Computed values

Mg$_{2}$Ir$_{12}$Si$_{7}$ (#174) / r2SCAN / ρ: 13.85 g cm⁻³ / energy relative to competing phases: 24 meV atom⁻¹ / energy of cohesion: 6.43 eV/atom / D(E$_{F}$): 0.25 per eV per atom
YSb$_{3}$Te$_{6}$ (#11) / r2SCAN / modulus of elasticity in shear: 10 GPa / modulus of elasticity: 26 GPa
Tm3CuSi3 (C2/m) / ab initio molecular dynamics (r2SCAN, at a learned potential's melting point) (remark: with its light atoms made heavier) / liquid-phase diffusion constant ⟨D⟩ averaged over all atoms at the computed melting point, from DFT-MD: 1.7 10⁻⁵ cm²/s
CoInGe (Pnma) / r2SCAN (remark: the magnetic order is undecided) / magnetization M: 0.09 μB per atom